C14 Laves phase HfCr2(10-10) surface, d_slab = 13.0 Å | r2SCAN+rVV10 | electronic density of states near the Fermi level (within about 0.2 eV): 0.895 states/eV per atom
BiSbSe2Te (space group #160), neutral Te vacancy (VTe), 35-atom supercell, elemental reference states | PBE+D3(BJ) | ΔEf: 1.82 eV
Al2AsSb (space group R3m) | PBEsol | mean atomic volume: 26.0 Å3/atom
WSTe (space group #164), free-standing 2D crystal, 3-layer-thick film | PBE (remark: doubtful: the gap is so narrow that the bands may be inverted) | conduction-band effective mass: 0.70 m₀
GaS (space group #187), free-standing 2D crystal, 2-layer-thick film | PBE+D3(BJ) | energy of cleavage: 0.30 J m⁻²
VSe2 (space group #164), As atom occupying a Se lattice site (As_Se), 1-in-16 doping, with +1.5% equibiaxial strain parallel to (0001) | r2SCAN | electronic density of states near the Fermi level (within about 0.4 eV): 0.507 states/eV per atom | spin polarisation of the electronic states near the Fermi level: 9.37 % | maximum local spin moment: 1.243 μ_B
rhombohedral BaTiO3, La atom occupying a Ba lattice site (LaBa), 1-in-7 doping, with -1% equibiaxial strain parallel to (0001) | WC (remark: doubtful: it includes the strain energy of another functional's geometry) | substitution energy E_sub: -0.95 eV
GeNiSi(110) surface (space group #216), d_slab = 4.0 Å | AM05 | WF: 4.41 eV
ordered Zr0.75Ti0.25O2 (space group #121) | PBEsol | static dielectric constant ε0: 42.6
2H-WSe2, neutral W vacancy (VW), supercell size: 24 atoms, chemical potential limit: Se-rich | LDA (remark: doubtful: it includes the strain energy of another functional's geometry) | ΔEf: 3.21 eV
CuAl5 (space group P2/m), (001) surface, 13.3 Å film | PW91 (remark: doubtful: it includes the strain energy of another functional's geometry) | surface energy: 0.78 J m⁻²
ordered InP0.25As0.25Sb0.5 (space group #160), biaxially strained by -0.5% in the (0001) plane | r2SCAN | electronic density of states near the Fermi level (within about 0.4 eV): 0.046 states/eV per atom
HgZnTe2 (space group R3m), (11-20) surface, 4.4 Å film | PBEsol | surface energy: 0.19 J m⁻²
ordered Cd0.5Hg0.5Se0.5Te0.5 (space group #160), In atom occupying a Cd lattice site (InCd), 1/7 substitution | RPBE (remark: doubtful: it includes the strain energy of another functional's geometry) | substitution energy E_sub: 0.27 eV
ordered Si0.5Sn0.5(010) surface (space group #44), 4.2 Å slab, dangling bonds saturated with H | LDA | distance between the slab's top and bottom atomic planes, not counting H: 2.487 angstrom | closest contact distance among atoms other than hydrogen: 2.409 angstrom
ordered GaTe0.5Se0.5 (space group #187) | MACE-MPA-0+D3(BJ) (machine-learned potential) | mean atomic volume: 26.7 Å3/atom
CoNi4(001) surface (space group #12), d_slab = 10.5 Å | PBEsol | electronic density of states near the Fermi level (within about 0.2 eV): 1.508 states/eV per atom | spin polarisation of the electronic states near the Fermi level: -76.78 % | maximum local spin moment: 1.683 μ_B
ordered InSe0.5S0.5 (space group #164), neutral S vacancy (VS), -1.5% biaxial strain in the (0001) plane, 32-atom supercell | LDA | calculated widest gap in the density of states around EF: 0.488 eV | calculated highest occupied to lowest unoccupied eigenvalue gap: 0.488 eV
BaSr5GaBiO2 (space group P4/mmm) | r2SCAN | mass density: 5.281 g/cm³ | average nearest-neighbour interatomic distance: 2.782 angstrom | unit-cell parameter a: 5.154 angstrom | cell parameter along the c axis: 10.49 angstrom | mean separation ⟨d⟩ between barium and its 2 closest neighbors: 2.754 angstrom | mean separation ⟨d⟩ between strontium and its 2 closest neighbors: 2.569 angstrom
HfTiO4 (space group Pc) | LDA | unit-cell parameter a: 4.894 angstrom | b-axis length: 4.909 angstrom | cell parameter along the c axis: 5.259 angstrom | mass density: 7.686 g/cm³ | average nearest-neighbour interatomic distance: 1.898 angstrom | lattice angle β of the conventional cell: 96.77 °; vs observed: HfTiO4 (Pbcn): density 7.21 g/cm³
LaRu3Si2 (space group #191), Ga atom occupying a Si lattice site (GaSi), doped with 25% gallium | PW91 | electronic density of states near the Fermi level (within about 0.4 eV): 0.899 states/eV per atom
HfSiC2 (space group #156), neutral C vacancy (VC) (next to 1 Hf and 3 Si), 32-atom simulation cell | r2SCAN | average outward movement of the atoms coordinating the defect site: -0.003 angstrom | max. displacement of host atoms: 0.260 angstrom
vacancy-ordered double perovskite Cs2SnCl6 (space group Fm-3m), Sr substituting for Cs, 1 in 8 | SevenNet-0 (machine-learned potential) | substitution energy E_sub: -1.61 eV
ordered Sn0.5Ge0.5F2 (space group #20) | HSE06@PBE | calculated bandgap: 4.52 eV